Computed values

With HSE06, we obtain for Ti4PuCa3O12 [Pm] a maximum absolute local magnetic moment on Pu (atomic-sphere integration) of 4.42 Bohr magnetons and a maximum absolute local magnetic moment on Ti (atomic-sphere integration) of 0.23 Bohr magnetons.